When cubic LiSc₂Ir (No. 225) is calculated with r²SCAN, the interband contribution to ε_2 at 0.5 eV is 30, the interband contribution to ε_2 at 0.75 eV is 24, the interband contribution to ε_2 at 1 eV is 19, the interband contribution to ε_2 at 1.25 eV is 15, the interband contribution to ε_2 at 1.5 eV is 13 and the interband contribution to ε_2 at 2 eV is 13. We ran r²SCAN on tetragonal HfNbRu₂ (No. 123) and found that its interband contribution to ε_2 at 3 eV is 26 and its interband contribution to ε_2 at 5 eV is 15. When Pd6AgSn (P4/mmm) is calculated with r²SCAN, the interband contribution to ε_2 at 0.5 eV is 88, the interband contribution to ε_2 at 0.75 eV is 48, the interband contribution to ε_2 at 1 eV is 27, the interband contribution to ε_2 at 1.25 eV is 22, the interband contribution to ε_2 at 1.5 eV is 20 and the interband contribution to ε_2 at 2 eV is 18. When orthorhombic CaSnBi (No. 63) is calculated with r²SCAN+rVV10, the interband contribution to ε_2 at 0.5 eV is 70, the interband contribution to ε_2 at 0.75 eV is 45, the interband contribution to ε_2 at 1 eV is 31, the interband contribution to ε_2 at 1.25 eV is 24, the interband contribution to ε_2 at 1.5 eV is 25 and the interband contribution to ε_2 at 2 eV is 18. When tetragonal Mg₂Ir₂Ge (No. 127) is calculated with r²SCAN, the interband contribution to ε_2 at 3 eV is 12 and the interband contribution to ε_2 at 5 eV is 9.4. When tetragonal YCo₂GeSi (No. 107) is calculated with r²SCAN, the interband contribution to ε_2 at 0.5 eV is 50, the interband contribution to ε_2 at 0.75 eV is 38, the interband contribution to ε_2 at 1 eV is 27, the interband contribution to ε_2 at 1.25 eV is 20, the interband contribution to ε_2 at 1.5 eV is 18 and the interband contribution to ε_2 at 2 eV is 12. We ran r²SCAN on orthorhombic AgAu₆Ga₂ (No. 38) and found that its interband contribution to ε_2 at 0.5 eV is 87, its interband contribution to ε_2 at 0.75 eV is 72, its interband contribution to ε_2 at 1 eV is 47, its interband contribution to ε_2 at 1.25 eV is 42, its interband contribution to ε_2 at 1.5 eV is 37 and its interband contribution to ε_2 at 2 eV is 16. We ran r²SCAN on tetragonal LaPt₂Ag₂ (No. 139) and found that its interband contribution to ε_2 at 0.5 eV is 34, its interband contribution to ε_2 at 0.75 eV is 29, its interband contribution to ε_2 at 1 eV is 19, its interband contribution to ε_2 at 1.25 eV is 17, its interband contribution to ε_2 at 1.5 eV is 14 and its interband contribution to ε_2 at 2 eV is 18. When cubic MgPtTe (No. 216) is calculated with r²SCAN, the interband contribution to ε_2 at 3 eV is 10 and the interband contribution to ε_2 at 5 eV is 12. When tetragonal Ba₂Pt₃InGa₄ (No. 115) is calculated with r²SCAN, the interband contribution to ε_2 at 0.5 eV is 61, the interband contribution to ε_2 at 0.75 eV is 44, the interband contribution to ε_2 at 1 eV is 33, the interband contribution to ε_2 at 1.25 eV is 27, the interband contribution to ε_2 at 1.5 eV is 23 and the interband contribution to ε_2 at 2 eV is 16. When monoclinic Sr₂PdIn₃ (No. 8) is calculated with r²SCAN, the interband contribution to ε_2 at 3 eV is 9.0 and the interband contribution to ε_2 at 5 eV is 4.1. When tetragonal Y₂Pd₂Pt₄Si (No. 139) is calculated with r²SCAN, the interband contribution to ε_2 at 0.5 eV is 68, the interband contribution to ε_2 at 0.75 eV is 38, the interband contribution to ε_2 at 1 eV is 26, the interband contribution to ε_2 at 1.25 eV is 17, the interband contribution to ε_2 at 1.5 eV is 22 and the interband contribution to ε_2 at 2 eV is 22. We ran r²SCAN on Nb2Ru5SiB2 (P4/mbm) and found that its interband contribution to ε_2 at 3 eV is 22 and its interband contribution to ε_2 at 5 eV is 15. We ran r²SCAN on tetragonal Ir₅Pt (No. 123) and found that its interband contribution to ε_2 at 3 eV is 17 and its interband contribution to ε_2 at 5 eV is 6.1. When monoclinic CaIn₂Sn₆ (No. 12) is calculated with r²SCAN, the interband contribution to ε_2 at 0.5 eV is 156, the interband contribution to ε_2 at 0.75 eV is 111, the interband contribution to ε_2 at 1 eV is 82, the interband contribution to ε_2 at 1.25 eV is 59, the interband contribution to ε_2 at 1.5 eV is 43 and the interband contribution to ε_2 at 2 eV is 26. When orthorhombic CoSeI (No. 59) is calculated with r²SCAN+rVV10, the interband contribution to ε_2 at 3 eV is 8.1 and the interband contribution to ε_2 at 5 eV is 2.9. We ran r²SCAN on trigonal PdCuAl₃ (No. 156) and found that its interband contribution to ε_2 at 0.5 eV is 24, its interband contribution to ε_2 at 0.75 eV is 11, its interband contribution to ε_2 at 1 eV is 11, its interband contribution to ε_2 at 1.25 eV is 14, its interband contribution to ε_2 at 1.5 eV is 15 and its interband contribution to ε_2 at 2 eV is 18. We ran r²SCAN on tetragonal Sc₃NiIr₂ (No. 123) and found that its interband contribution to ε_2 at 0.5 eV is 63, its interband contribution to ε_2 at 0.75 eV is 51, its interband contribution to ε_2 at 1 eV is 50, its interband contribution to ε_2 at 1.25 eV is 28, its interband contribution to ε_2 at 1.5 eV is 19 and its interband contribution to ε_2 at 2 eV is 10. We ran r²SCAN on cubic MoCr₄Ir (No. 216) and found that its interband contribution to ε_2 at 0.5 eV is 125, its interband contribution to ε_2 at 0.75 eV is 87, its interband contribution to ε_2 at 1 eV is 59, its interband contribution to ε_2 at 1.25 eV is 55, its interband contribution to ε_2 at 1.5 eV is 53 and its interband contribution to ε_2 at 2 eV is 47. We ran r²SCAN on orthorhombic V₃Ru₃Pt₂ (No. 47) and found that its interband contribution to ε_2 at 0.5 eV is 89, its interband contribution to ε_2 at 0.75 eV is 66, its interband contribution to ε_2 at 1 eV is 52, its interband contribution to ε_2 at 1.25 eV is 47, its interband contribution to ε_2 at 1.5 eV is 42 and its interband contribution to ε_2 at 2 eV is 43. When tetragonal La₂Au₄Ga₃Bi (No. 115) is calculated with r²SCAN, the interband contribution to ε_2 at 0.5 eV is 85, the interband contribution to ε_2 at 0.75 eV is 38, the interband contribution to ε_2 at 1 eV is 25, the interband contribution to ε_2 at 1.25 eV is 26, the interband contribution to ε_2 at 1.5 eV is 23 and the interband contribution to ε_2 at 2 eV is 18. We ran r²SCAN on monoclinic Sc₃Cu₂Zn₄ (No. 12) and found that its interband contribution to ε_2 at 3 eV is 8.4 and its interband contribution to ε_2 at 5 eV is 9.8. When LaNiAl4 (Pmma) is calculated with r²SCAN, the interband contribution to ε_2 at 0.5 eV is 61, the interband contribution to ε_2 at 0.75 eV is 36, the interband contribution to ε_2 at 1 eV is 33, the interband contribution to ε_2 at 1.25 eV is 32, the interband contribution to ε_2 at 1.5 eV is 35 and the interband contribution to ε_2 at 2 eV is 30. We ran r²SCAN on tetragonal La₂YInC (No. 123) and found that its interband contribution to ε_2 at 3 eV is 11 and its interband contribution to ε_2 at 5 eV is 8.6. When Y2AgHg (Fm-3m) is calculated with r²SCAN, the interband contribution to ε_2 at 3 eV is 9.3 and the interband contribution to ε_2 at 5 eV is 4.3. When LaMg4Cu2 (Cmmm) is calculated with r²SCAN, the interband contribution to ε_2 at 0.5 eV is 96, the interband contribution to ε_2 at 0.75 eV is 49, the interband contribution to ε_2 at 1 eV is 26, the interband contribution to ε_2 at 1.25 eV is 27, the interband contribution to ε_2 at 1.5 eV is 22 and the interband contribution to ε_2 at 2 eV is 14. When tetragonal Rh₄Zn₂SnGe (No. 123) is calculated with r²SCAN, the interband contribution to ε_2 at 3 eV is 11 and the interband contribution to ε_2 at 5 eV is 5.7. We ran r²SCAN+rVV10 on tetragonal BaIrAuSb₂ (No. 129) and found that its interband contribution to ε_2 at 0.5 eV is 40, its interband contribution to ε_2 at 0.75 eV is 23, its interband contribution to ε_2 at 1 eV is 20, its interband contribution to ε_2 at 1.25 eV is 13, its interband contribution to ε_2 at 1.5 eV is 12 and its interband contribution to ε_2 at 2 eV is 11. We ran r²SCAN on orthorhombic Sc₁₁Pt₄Al₉ (No. 65) and found that its interband contribution to ε_2 at 3 eV is 13 and its interband contribution to ε_2 at 5 eV is 8.9. When tetragonal ZrPt₅Ga (No. 123) is calculated with r²SCAN, the interband contribution to ε_2 at 3 eV is 24 and the interband contribution to ε_2 at 5 eV is 9.6. We ran r²SCAN on tetragonal Zr₂FeCu (No. 123) and found that its interband contribution to ε_2 at 0.5 eV is 83, its interband contribution to ε_2 at 0.75 eV is 64, its interband contribution to ε_2 at 1 eV is 33, its interband contribution to ε_2 at 1.25 eV is 26, its interband contribution to ε_2 at 1.5 eV is 18 and its interband contribution to ε_2 at 2 eV is 15. When tetragonal TiMo₂ (No. 139) is calculated with r²SCAN, the interband contribution to ε_2 at 3 eV is 21 and the interband contribution to ε_2 at 5 eV is 15.